Computed values

crystal; symmetry; system; method; remark; result; measured
CsErS2 (cesium erbium sulfide); #166; -2.4% biaxial strain in the (0001) plane; PBEsol; -; minimum optical phonon frequency ω_min at the Γ point (imaginary modes negative) 57.65 1/cm; -
FeAuF6 (iron gold fluoride); #148; on the lattice of RuAuF6; r2SCAN; -; minimum optical phonon frequency ω_min at the Γ point (imaginary modes negative) 94.23 1/cm; -
V2In2N; R-3m; -; PBEsol; -; minimum optical phonon frequency ω_min at the Γ point (imaginary modes negative) 54.25 1/cm; -
BaGa2; Fd-3m; -; PBEsol; -; "minimum optical phonon frequency ω_min at the Γ point (imaginary modes negative) 65.08 1/cm; electron-phonon coupling strength λ 1.054; electron MFP at 300 K 3.518 nm"; -
Nb-W-Rh-Al compound NbWRhAl; #99; -; PET-MAD-S 1.6 (machine-learned potential); -; minimum optical phonon frequency ω_min at the Γ point (imaginary modes negative) 118.8 1/cm; -
SnSi4Ge2C; #8; -4.5% biaxial strain in the (001) plane; r2SCAN; doubtful; minimum optical phonon frequency ω_min at the Γ point (imaginary modes negative) 59.60 1/cm; -
PdCdF6 (palladium cadmium fluoride); #148; -; r2SCAN; -; minimum optical phonon frequency ω_min at the Γ point (imaginary modes negative) 122.0 1/cm; -
ferroelectric lithium tantalate; #161; +0.8% biaxial strain in the (10-10) plane; r2SCAN; -; "minimum optical phonon frequency ω_min at the Γ point (imaginary modes negative) 143.1 1/cm; one-third of the trace of the high-frequency dielectric tensor 4.606; zero-frequency electronic refractive index (directional average) 2.146"; unstrained LiTaO3 (R3c): electronic permittivity = 4.497 (single crystal, in the basal plane, 300 K, polarized infrared reflectivity), refractive index = 2.176 (single crystal, n0)